DFT results

| formula | case | method | remark | C_Q(¹⁷O) [MHz] | EFG asymmetry parameter η |
|---|---|---|---|---|---|
| amorphous InGaZnO4 quenched at 270 K/ps | O atom (bonded to 1 In, 1 Ga and 2 Zn; 3.86 Å from the defect) at interstitial H (charge -1; as H on metal; nearest metals Zn at 1.7 Å, In at 2.0 Å, Zn at 2.1 Å, Ga at 2.7 Å and Ga at 3.4 Å) | r²SCAN | such values missed their lab check; a learned potential made the glass; usually not the lowest form at this charge | -2.21 | 0.59 |